{"compound": "trigonal Ga2NP", "space_group": "P3m1", "system": "(11-20) slab, 5.3 Å film", "method": "GGA-PBE", "remark": "doubtful: it includes the strain energy of another functional's geometry", "surface formation energy [J/m²]": 0.56}
{"compound": "monoclinic ordered Ge0.5Si0.5O2", "space_group": "P2/c", "system": "(001) slab, 9.3 Å film", "method": "GGA-PBE", "surface formation energy [J/m²]": 1.17}
{"compound": "Ca2Y2CAs2", "space_group": "P-6m2", "system": "(11-20) surface, 4.2 Å film", "method": "LDA", "remark": "doubtful: it includes the strain energy of another functional's geometry", "surface formation energy [J/m²]": 0.81}
{"compound": "rhombohedral AlAg", "space_group": "R-3m", "system": "(10-10) slab, 5.1 Å film", "method": "PET-MAD-S 1.6 (machine-learned potential)", "surface formation energy [J/m²]": 0.92}
{"compound": "Y2BiO2", "space_group": "I4/mmm", "system": "(100) surface, 9.7 Å film", "method": "SevenNet-0 (machine-learned potential)", "surface formation energy [J/m²]": 0.64}
{"compound": "orthorhombic FeTeS", "space_group": "Pmn21", "system": "(100) slab, 9.0 Å film", "method": "revTPSS", "remark": "doubtful: it includes the strain energy of another functional's geometry", "surface formation energy [J/m²]": 1.20}
{"compound": "RhNiAs", "space_group": "P4/nmm", "system": "(100) surface, 3.6 Å film", "method": "r²SCAN", "remark": "doubtful: it includes the strain energy of another functional's geometry", "surface formation energy [J/m²]": 1.52}
{"compound": "orthorhombic AgBaO2", "space_group": "Cmcm", "system": "(001) slab, 4.4 Å film", "method": "GGA-PBE", "surface formation energy [J/m²]": 0.58}
{"compound": "alpha-NaFeO2", "space_group": "R-3m", "system": "(11-20) surface, 7.6 Å film", "method": "r²SCAN", "remark": "not the ground state; doubtful: it includes the strain energy of another functional's geometry", "surface formation energy [J/m²]": 1.28}
{"compound": "AlN", "system": "(10-10) slab, 5.4 Å film", "method": "GGA-PBE", "surface formation energy [J/m²]": 1.97}
{"compound": "Mo", "space_group": "Im-3m", "system": "(001) surface, 7.8 Å film", "method": "GGA-PBE", "remark": "doubtful: it includes the strain energy of another functional's geometry", "surface formation energy [J/m²]": 3.35, "experimental value": "Mo (Im-3m): mean surface energy 2.6 J/m²"}
{"compound": "orthorhombic WNb", "space_group": "Cmmm", "system": "(100) slab, 8.0 Å film", "method": "GGA-PBEsol", "surface formation energy [J/m²]": 3.54}
{"compound": "NaCrSe2", "space_group": "R-3m", "system": "(11-20) surface, 7.4 Å film", "method": "r²SCAN", "surface formation energy [J/m²]": 0.75}
{"compound": "fluorite-type NiSi2", "system": "(111) slab, 6.2 Å film", "method": "MACE-MPA-0 (machine-learned potential)", "surface formation energy [J/m²]": 1.11}
{"compound": "layered CoLiO2", "space_group": "R-3m", "system": "(11-20) slab, 8.5 Å film", "method": "GGA-PBE", "surface formation energy [J/m²]": 2.07}
{"compound": "wurtzite GaN", "space_group": "P63mc", "system": "(10-10) surface, 8.4 Å film", "method": "LDA", "remark": "doubtful: it includes the strain energy of another functional's geometry", "surface formation energy [J/m²]": 1.81}